Simulation summary

With PBEsol+SOC, we obtain for the (100) surface of FeRh2Ge (I4/mmm) (4.0 Å film) an electronic density of states near the Fermi level (within about 0.2 eV) of 1.077 states/eV per atom, a largest local spin magnetic moment μ$_{spin}$ of 3.157 μ_B and a highest atom-resolved orbital moment m$_L$ in absolute value of 0.088 μ_B.

With HISS, we obtain for Mo$_2$Nb (1 1 0) (I4/mmm, No. 139) (t$_{film}$ = 6.7 Å) an electronic density of states near the Fermi level (within about 0.2 eV) of 0.774 states/eV per atom.